Calculated properties

With HSE06, we obtain for In<sub>3</sub>Bi<sub>2</sub> [P-3m1] a calculated band gap of 0.00 eV.
With HSE03, we obtain for Zn<sub>4</sub>AsPN<sub>6</sub> [Cm] (+2% biaxial strain in the (010) plane) a calculated band gap of 2.97 eV.
Calculations on CaZr<sub>2</sub>Ni<sub>2</sub> [I4/mmm] (on the lattice of CaZr2Ir2) with HSE06 yield a calculated band gap of 0.00 eV.
With rVV10, we obtain for VTe2 [P-6m2] (on the lattice of MoTe2) (remark: doubtful: the gap is so narrow that the bands may be crossed or inverted) a calculated band gap of 0.02 eV.
With SOGGA, we obtain for L12-ordered Ni<sub>3</sub>Co a calculated band gap of 0.00 eV.
With HSE06, we obtain for VRh<sub>2</sub>Ga [P4/mmm] a calculated band gap of 0.00 eV.
With r2SCAN+rVV10, we obtain for Ba<sub>2</sub>IrNiO<sub>6</sub> [Fm-3m] (+2% biaxial strain in the (001) plane) a calculated band gap of 0.55 eV.
Calculations on ZrCoSi [P4/nmm] with PBEsol yield a calculated band gap of 0.00 eV.
Calculations on K<sub>3</sub>EuBi<sub>2</sub>S<sub>6</sub> [C2/m] with HSE06 (remark: doubtful) yield a calculated band gap of 0.92 eV.
With HSE06, we obtain for Fe<sub>4</sub>HfSi<sub>3</sub> [P4/mmm] (remark: doubtful) a calculated band gap of 0.64 eV.
Calculations on HfPdCuGe<sub>2</sub> [I-4m2] with PBEsol yield a calculated band gap of 0.00 eV.
Calculations on CsZnAs [Cmcm] with HSE06 yield a calculated band gap of 1.00 eV.